DFT results

We ran ωB97M-V/SMD//B3LYP-D4 on the first intermediate in the aqueous cleavage of the Al-O bond of [Al(OH)3-OSi(OH)3]⁻ (a cluster model of a silicate of Al) by HF with H3O⁺ (3 further explicit waters, etchant at 1 mol/L, its parts already together, a path on which the metal first binds the new group; at this point: with the bond whole and a new group other than water on the metal) and found that its Wiberg bond order (WBO) of the aluminum–oxygen bond to the leaving group is 0.59, its intrinsic atomic orbital partial charge on the central aluminum atom is 1.60 e, its IAO charge on the leaving O is -1.07 e and its Wiberg bond index of the newly formed Al–F bond is 0.56.

We ran ωB97M-V/SMD//B3LYP-D4 on the third transition state in the aqueous cleavage of the Al-O bond of [Al(OH)3-OSi(OH)3]⁻ (a cluster model of a silicate of Al) by HF (3 further explicit waters, etchant at 1 mol/L, a path on which the metal first binds the new group; at this point: Al-O breaks) and found that its Wiberg bond order (WBO) of the aluminum–oxygen bond to the leaving group is 0.14, its intrinsic atomic orbital partial charge on the central aluminum atom is 1.51 e and its IAO charge on the leaving O is -0.89 e.

We ran ωB97M-V/SMD//B3LYP-D4 on the first intermediate in the aqueous cleavage of the Al-O bond of Al(OH)2(H2O)-OSi(OH)3 (a cluster model of a silicate of Al) by HCl (3 further explicit waters, etchant at 1 mol/L, its parts already together, a path on which the metal first binds the new group; at this point: with the bond whole and a new group other than water on the metal) and found that its Wiberg bond order (WBO) of the aluminum–oxygen bond to the leaving group is 0.59, its intrinsic atomic orbital partial charge on the central aluminum atom is 1.41 e, its IAO charge on the leaving O is -1.07 e and its Wiberg bond index of the newly formed Al–Cl bond is 0.81.

We ran ωB97M-V/SMD//B3LYP-D4 on the transition state in the aqueous cleavage of the Al-O bond of Al(OH)F(H2O)-OAl(OH)2(H2O) (a cluster model of Al2O3) by OH⁻ (3 further explicit waters, etchant at 1 mol/L, hydrolysis; at this point: Al-O breaks) and found that its Wiberg bond order (WBO) of the aluminum–oxygen bond to the leaving group is 0.12, its intrinsic atomic orbital partial charge on the central aluminum atom is 1.55 e and its IAO charge on the leaving O is -0.93 e.

We ran ωB97M-V/SMD//B3LYP-D4 on the third intermediate in the aqueous cleavage of the Al-O bond of Al(OH)2(H2O)-OSi(OH)3 (a cluster model of a silicate of Al) by HF2⁻ (3 further explicit waters, etchant at 1 mol/L, a path on which the metal first binds the new group; at this point: with the bond whole and a new group other than water on the metal) and found that its Wiberg bond order (WBO) of the aluminum–oxygen bond to the leaving group is 0.26, its intrinsic atomic orbital partial charge on the central aluminum atom is 1.53 e and its IAO charge on the leaving O is -0.87 e.

We ran ωB97M-V/SMD//B3LYP-D4 on the second transition state in the aqueous cleavage of the Al-O bond of Al(OH)2(H2O)-OSi(OH)3 (a cluster model of a silicate of Al) by NH2OH (by its O) (3 further explicit waters, etchant at 1 mol/L, a path on which the metal first binds the new group; at this point: 2 H transfers) and found that its Wiberg bond order (WBO) of the aluminum–oxygen bond to the leaving group is 0.37, its intrinsic atomic orbital partial charge on the central aluminum atom is 1.44 e and its IAO charge on the leaving O is -0.99 e.

When the 3rd TS for Al-O cleavage with HF2⁻(aq) as the etching species and the AlF2(H2O)-OAl(OH)2(H2O) cluster standing in for Al2O3 (3 further explicit waters, etchant at 1 mol/L, a path on which the metal first binds the new group; at this point: Al-O breaks) is calculated with ωB97M-V/SMD//B3LYP-D4, the Wiberg bond order (WBO) of the aluminum–oxygen bond to the leaving group is 0.09, the intrinsic atomic orbital partial charge on the central aluminum atom is 1.56 e and the IAO charge on the leaving O is -0.96 e.

We ran ωB97M-V/SMD//B3LYP-D4 on the first intermediate in the aqueous cleavage of the Al-O bond of Al(OH)2(H2O)-OSi(OH)3 (a cluster model of a silicate of Al) by H2O2 (keeping its O-O bond) (3 further explicit waters, etchant at 1 mol/L, a path on which the metal first binds the new group; at this point: with the bond whole and a new group other than water on the metal) and found that its Wiberg bond order (WBO) of the aluminum–oxygen bond to the leaving group is 0.55, its intrinsic atomic orbital partial charge on the central aluminum atom is 1.49 e and its IAO charge on the leaving O is -1.07 e.

We ran ωB97M-V/SMD//B3LYP-D4 on the first intermediate in the aqueous cleavage of the Al-O bond of Al(OH)2(H2O)-OSi(OH)3 (a cluster model of a silicate of Al) by HF2⁻ (3 further explicit waters, etchant at 1 mol/L, a path on which the metal first binds the new group; at this point: with the bond whole and a new group other than water on the metal) and found that its Wiberg bond order (WBO) of the aluminum–oxygen bond to the leaving group is 0.61, its intrinsic atomic orbital partial charge on the central aluminum atom is 1.60 e, its IAO charge on the leaving O is -1.07 e and its Wiberg bond index of the newly formed Al–F bond is 0.56.

We ran ωB97M-V/SMD//B3LYP-D4 on the transition state in the aqueous cleavage of the Al-O bond of Al(OH)2(H2O)-OAl(OH)2(H2O) (a cluster model of Al2O3) by acid hydrolysis with H3O⁺ (3 further explicit waters, etchant at 1 mol/L, hydrolysis; at this point: Al-O breaks) and found that its Wiberg bond order (WBO) of the aluminum–oxygen bond to the leaving group is 0.11, its intrinsic atomic orbital partial charge on the central aluminum atom is 1.52 e and its IAO charge on the leaving O is -0.89 e.

We ran ωB97M-V/SMD//B3LYP-D4 on aqueous [AlF2(H2O)3-OH2]⁺ (prior to attack on the bond marked by the dash) and found that its Wiberg bond order (WBO) of the aluminum–oxygen bond to the leaving group is 0.33, its intrinsic atomic orbital partial charge on the central aluminum atom is 1.57 e, its IAO charge on the leaving O is -0.69 e, its HOMO energy level (E_HOMO) is -12.397 eV and its LUMO energy level (E_LUMO, potentially a diffuse state) is 0.394 eV.

When the third transition state in the aqueous cleavage of the Al-O bond of Al(OH)2(H2O)-OSi(OH)3 (a cluster model of a silicate of Al) by HO2⁻ (keeping its O-O bond) (3 further explicit waters, etchant at 1 mol/L, a path on which the metal first binds the new group; at this point: Al-O breaks) is calculated with ωB97M-V/SMD//B3LYP-D4, the Wiberg bond order (WBO) of the aluminum–oxygen bond to the leaving group is 0.13, the intrinsic atomic orbital partial charge on the central aluminum atom is 1.49 e and the IAO charge on the leaving O is -0.89 e.

We ran ωB97M-V/SMD//B3LYP-D4 on the first intermediate in the aqueous cleavage of the Al-O bond of Al(OH)2(H2O)-OAl(OH)2(H2O) (a cluster model of Al2O3) by HO2⁻ (keeping its O-O bond) (3 further explicit waters, etchant at 1 mol/L, a path on which the metal first binds the new group; at this point: with the bond whole and a new group other than water on the metal) and found that its Wiberg bond order (WBO) of the aluminum–oxygen bond to the leaving group is 0.63, its intrinsic atomic orbital partial charge on the central aluminum atom is 1.52 e and its IAO charge on the leaving O is -1.11 e.

When the fourth transition state in the aqueous cleavage of the Al-O bond of Al(OH)2(H2O)-OSi(OH)3 (a cluster model of a silicate of Al) by HF2⁻ (3 further explicit waters, etchant at 1 mol/L, a path on which the metal first binds the new group; at this point: Al-O breaks) is calculated with ωB97M-V/SMD//B3LYP-D4, the Wiberg bond order (WBO) of the aluminum–oxygen bond to the leaving group is 0.13, the intrinsic atomic orbital partial charge on the central aluminum atom is 1.56 e and the IAO charge on the leaving O is -0.89 e.

We ran ωB97M-V/SMD//B3LYP-D4 on the second transition state in the aqueous cleavage of the Al-O bond of AlF2(H2O)-OAl(OH)2(H2O) (a cluster model of Al2O3) by H3PO4 (3 further explicit waters, etchant at 1 mol/L, a path on which the metal first binds the new group; at this point: Al-O breaks) and found that its Wiberg bond order (WBO) of the aluminum–oxygen bond to the leaving group is 0.14, its intrinsic atomic orbital partial charge on the central aluminum atom is 1.62 e and its IAO charge on the leaving O is -0.91 e.

We ran ωB97M-V/SMD//B3LYP-D4 on the first transition state in the aqueous cleavage of the Al-O bond of Al(OH)2(H2O)-OSi(OH)3 (a cluster model of a silicate of Al) by two HF (3 further explicit waters, etchant at 1 mol/L, its parts already together, a path on which the metal first binds the new group; at this point: Al-F forms and H transfer) and found that its Wiberg bond order (WBO) of the aluminum–oxygen bond to the leaving group is 0.59, its intrinsic atomic orbital partial charge on the central aluminum atom is 1.55 e, its IAO charge on the leaving O is -1.07 e and its Al-F Wiberg bond order (forming bond) is 0.12.

We ran ωB97M-V/SMD//B3LYP-D4 on the second intermediate in the aqueous cleavage of the Al-O bond of [Al(OH)3-OSi(OH)3]⁻ (a cluster model of a silicate of Al) by H3PO4 (3 further explicit waters, etchant at 1 mol/L, a path on which the metal first binds the new group; at this point: with the bond whole and a new group other than water on the metal) and found that its Wiberg bond order (WBO) of the aluminum–oxygen bond to the leaving group is 0.31, its intrinsic atomic orbital partial charge on the central aluminum atom is 1.47 e and its IAO charge on the leaving O is -0.87 e.

When the first intermediate in the aqueous cleavage of the Al-O bond of Al(OH)2(H2O)-OSi(OH)3 (a cluster model of a silicate of Al) by H3PO4 (3 further explicit waters, etchant at 1 mol/L, a path on which the metal first binds the new group; at this point: with the bond whole and a new group other than water on the metal) is calculated with ωB97M-V/SMD//B3LYP-D4, the Wiberg bond order (WBO) of the aluminum–oxygen bond to the leaving group is 0.56, the intrinsic atomic orbital partial charge on the central aluminum atom is 1.51 e and the IAO charge on the leaving O is -1.07 e.

We ran ωB97M-V/SMD//B3LYP-D4 on the second intermediate in the aqueous cleavage of the Al-O bond of Al(OH)2(H2O)-OSi(OH)3 (a cluster model of a silicate of Al) by H2O2 (keeping its O-O bond) (3 further explicit waters, etchant at 1 mol/L, a path on which the metal first binds the new group; at this point: with the bond whole and a new group other than water on the metal) and found that its Wiberg bond order (WBO) of the aluminum–oxygen bond to the leaving group is 0.55, its intrinsic atomic orbital partial charge on the central aluminum atom is 1.48 e and its IAO charge on the leaving O is -1.06 e.

When the third transition state in the aqueous cleavage of the Al-O bond of Al(OH)2(H2O)-OSi(OH)3 (a cluster model of a silicate of Al) by NH2OH (by its O) (3 further explicit waters, etchant at 1 mol/L, a path on which the metal first binds the new group; at this point: Al-O breaks) is calculated with ωB97M-V/SMD//B3LYP-D4, the Wiberg bond order (WBO) of the aluminum–oxygen bond to the leaving group is 0.15, the intrinsic atomic orbital partial charge on the central aluminum atom is 1.48 e and the IAO charge on the leaving O is -0.88 e.

When the third intermediate in the aqueous cleavage of the Al-O bond of Al(OH)2(H2O)-OSi(OH)3 (a cluster model of a silicate of Al) by oxalic acid (3 further explicit waters, etchant at 1 mol/L, a path on which the metal first binds the new group; at this point: with the bond whole and a new group other than water on the metal) is calculated with ωB97M-V/SMD//B3LYP-D4, the Wiberg bond order (WBO) of the aluminum–oxygen bond to the leaving group is 0.33, the intrinsic atomic orbital partial charge on the central aluminum atom is 1.46 e and the IAO charge on the leaving O is -0.87 e.

When the first transition state in the aqueous cleavage of the Al-O bond of Al(OH)2(H2O)-OAl(OH)2(H2O) (a cluster model of Al2O3) by oxalic acid (3 further explicit waters, etchant at 1 mol/L, a path on which the metal first binds the new group; at this point: Al-O forms and 2 H transfers) is calculated with ωB97M-V/SMD//B3LYP-D4, the Wiberg bond order (WBO) of the aluminum–oxygen bond to the leaving group is 0.40, the intrinsic atomic orbital partial charge on the central aluminum atom is 1.53 e, the IAO charge on the leaving O is -0.88 e and the Al-O Wiberg bond order (forming bond) is 0.27.